Task: estimate the PET-OMat-S (machine-learned potential) result for Zr2VCo2Cu in C2/m.
Answer: shear modulus (Hill average) 65.01 GPa, Young's modulus (Hill average) 170.1 GPa, highest zone-centre vibration of the computed cell 300.0 cm⁻¹, energy of mixing from Zr2VCo3 and Zr2VCu3 in the R-3m structure 8.178 meV/atom, Poisson's ratio (Hill average) 0.308 and longitudinal speed of sound in a polycrystal 5.482 km/s

Task: estimate the DFT (LDA) result for MgLa4Ru in F-43m (remark: doubtful: it includes the strain energy of another functional's geometry).
Answer: formation energy -0.15 eV/atom

Q: What does DFT-PBEsol give for the (1 1 0) face of perite (PbBiO2Cl) (5.1 Å slab)?
A: The electron affinity is 2.67 eV.

Q: What does DFT-PBEsol give for V2Ru in I4/mmm?
A: The density of states within about 0.4 eV of the Fermi level is 0.800 states/eV per atom.

Q: What does HSEsol give for neutral V_Ni (site 2 of 2) in Ni4Zn3Ga in Pmma (32 atoms/cell)?
A: The density of states within about 0.4 eV of the Fermi level is 0.292 states/eV per atom.

Task: estimate the rev-vdW-DF2 result for a sheet of PdZrWSe6 in Cm (1 layer).
Answer: density of states within about 0.2 eV of the Fermi level 0.292 states/eV per atom

Task: estimate the DFT-HSE06 result for the (100) surface of GaAl2BN4 in I-4 (8.5 Å film) (remark: doubtful: a missing or small moment may come from starting with too little spin, or none).
Answer: ionization energy 6.18 eV

Task: estimate the DFT-r2SCAN result for the Sr2Ir2CuSi3 (0 1 0) surface in Amm2 (10.5 Å slab).
Answer: density of states within about 0.2 eV of the Fermi level 0.532 states/eV per atom

Task: estimate the DFT-PBEsol result for a (0001) surface slab of CaAu3Zn3 (roughly 10 angstroms thick, using the ordered phase's crystallographic axes, outermost calcium atoms replaced by lanthanum).
Answer: mean distance to the nearest neighbour 2.614 Å, height between the outermost atoms 9.126 Å and distance from a replaced site to the nearest atom of the rest of the film 2.951 Å

Q: What does DFT-PBEsol give for the Co7Ni2 (10-11) surface in P-31m (9.4 Å slab)?
A: The density of states within about 0.2 eV of the Fermi level is 1.158 states/eV per atom, the spin polarisation near the Fermi level is -73.76 % and the largest spin moment on one atom is 1.883 μB.

Q: What does DFT-PBEsol give for the Sr3As2 (1 0 0) surface in Immm (11.4 Å slab)?
A: The work function is 3.11 eV.

Q: What does DFT-PBEsol give for the ScTlGeCl6 (11-20) surface in P312 (13.4 Å slab)?
A: The electron affinity is 3.58 eV.

Task: estimate the rev-vdW-DF2 result for a two-dimensional structure of ordered Sn0.5Ge0.5Se2 in P2/m (layer count 1).
Answer: formation energy -0.14 eV/atom

Task: estimate the MACE-MPA-0 (machine-learned potential) result for Co3CuAl4 in P4/mmm (remark: without LO-TO splitting).
Answer: highest zone-center phonon frequency 362 cm-1

Task: estimate the SevenNet-0 (machine-learned potential) result for Ta3HfO8 in Pmmm.
Answer: shear modulus (Hill average) 63.47 GPa, Young's modulus (Hill average) 173.2 GPa, highest zone-centre vibration of the computed cell 593.1 cm⁻¹, Poisson's ratio (Hill average) 0.365, longitudinal speed of sound in a polycrystal 5.570 km/s and transverse speed of sound in a polycrystal 2.571 km/s

Task: estimate the DFT-HSE06 result for neutral V_Fr in Fr2NbSeBr5 in I4mm (36 atoms/cell).
Answer: computed widest gap near the Fermi level 2.281 eV and computed gap between filled and empty levels 0.000 eV

Q: What does PET-OMat-S (machine-learned potential) give for the Mg6In2Ga (10-10) surface in P-62m (13.9 Å slab)?
A: The surface energy is 0.58 J/m2.

Q: What does DFT-r2SCAN give for a neutral H interstitial in Ba2Pd3Ga4Sn in C222 (30-atom cell)?
A: The largest shift of a host atom is 0.170 Å.

Task: estimate the DFT-HSE06 result for Ag2Cu3Al2 in P3m1.
Answer: density of states within about 0.4 eV of the Fermi level 0.202 states/eV per atom

Q: What does BLYP give for Te_S in beta-CuCNS in P63mc (site fraction 1/8) (remark: doubtful: it includes the strain energy of another functional's geometry)?
A: The substitution energy is 0.84 eV.

Q: What does DFT-PBEsol give for the DyNi2Ge2 (1 0 0) surface in I4/mmm (8.1 Å slab)?
A: The spin polarisation near the Fermi level is -68.75 % and the largest spin moment on one atom is 4.679 μB.

Q: What does DFT-r2SCAN give for Cl_C (site 1 of 2) in Ti5C4O in R-3m (site fraction 1/16)?
A: The lattice constant a is 3.081 Å, the lattice constant c is 37.76 Å, the mean distance from the doped site to its 6 nearest neighbours is 2.399 Å and the change in volume per atom is 2.384 %.

Q: What does mBEEF give for neutral Ta_Ir in Hf2TaIr in P4/mmm (32-atom supercell, referenced to the pure elements) (remark: doubtful: it includes the strain energy of another functional's geometry)?
A: The formation energy is 2.46 eV.

Task: estimate the DFT (LDA) result for the ScHf2Zn9 (1 0 0) surface in C2/m (12.5 Å slab).
Answer: density of states within about 0.2 eV of the Fermi level 0.665 states/eV per atom